Simulation summary

We ran transition-state theory on RPBE//r²SCAN+rVV10 on the reaction O-H* + MoO2Cl2 → O-MoO2Cl* + HCl (first ligand exchange) on hydroxylated bixbyite In2O3(111), OH_br density = 3.4 nm⁻² (br = bridging) (1.78 nm² cell) (remark: r2SCAN+rVV10 missed its lab check on barriers; a more strongly bound state lies off this path; the products lie above the transition state) and found that its log10 of the rate coefficient in s⁻¹ for crossing the barrier out of the adsorbed state at 100 °C is 4.9, its log10 of the rate coefficient in s⁻¹ for crossing the barrier out of the adsorbed state at 200 °C is 6.6, its log10 of the rate coefficient in s⁻¹ for crossing the barrier out of the adsorbed state at 300 °C is 7.7 and its log10 of the rate coefficient in s⁻¹ for crossing the barrier out of the adsorbed state at 400 °C is 8.5.
We ran transition-state theory on rev-vdW-DF2//r²SCAN+rVV10 on the reaction CH3* → CH2* + H* (decomposition of an adsorbed fragment; the group's H moves to a surface Si atom that is two bonds from its site) at two neighbouring atoms of a step's edge (Si-CH3 and bare Si) on otherwise H-terminated 4H-SiC(000-1) with bilayer steps (2.62 nm² cell) (remark: r2SCAN+rVV10 missed its lab check on barriers) and found that its log₁₀ of the first-order rate constant for barrier crossing at 1100 °C, in s⁻¹ is 8.5, its log₁₀ of the first-order rate constant for barrier crossing at 1350 °C, in s⁻¹ is 9.2 and its log₁₀ of the first-order rate constant for barrier crossing at 1600 °C, in s⁻¹ is 9.8.
We ran transition-state theory on ωB97M-V//r²SCAN+rVV10 with a CCSD(T) cluster correction on the reaction O-H* + Si(nPr)(OMe)3 → O-Si(nPr)(OMe)2* + MeOH (first ligand exchange) on non-crystalline SiO2 with 4.1 surface OH per nm² (1.45 nm² cell) (remark: r2SCAN+rVV10 missed its lab check on barriers; one patch of a glass that a learned potential made) and found that its log10 of the rate coefficient in s⁻¹ for crossing the barrier out of the adsorbed state at 100 °C is -7.6, its log10 of the rate coefficient in s⁻¹ for crossing the barrier out of the adsorbed state at 200 °C is -3.3, its log10 of the rate coefficient in s⁻¹ for crossing the barrier out of the adsorbed state at 300 °C is -0.5 and its log10 of the rate coefficient in s⁻¹ for crossing the barrier out of the adsorbed state at 400 °C is 1.4.
We ran transition-state theory on ωB97M-V//r²SCAN+rVV10 with a CCSD(T) cluster correction on the reaction Si2H6(g) + H* → Si2H5* + H2(g) (exchange with a surface group; the molecule's Si atom gives one of its own H atoms to the leaving group, and takes the surface's) at a surface Si atom that is rebonded to a step on H-terminated Si(001)-(2×1) stepped surface whose SB step edges are rebonded (4.73 nm² cell) (remark: not checked against measurements) and found that its log10 of the rate coefficient in s⁻¹ for crossing the barrier out of the adsorbed state at 800 °C is 3.0 and its log10 of the rate coefficient in s⁻¹ for crossing the barrier out of the adsorbed state at 1000 °C is 4.7.